DFT results

CsRbNaAlH6 (F-43m), (001) biaxial strain, ε = -0.5% by HISS -> calculated minimum direct energy gap 4.190 eV
CdZnSe2 (P-4m2), (001) biaxial strain, ε = +2% by DFT-PBEsol -> E_strain 3.202 meV/atom, mean biaxial stress (tension positive) 1.084 GPa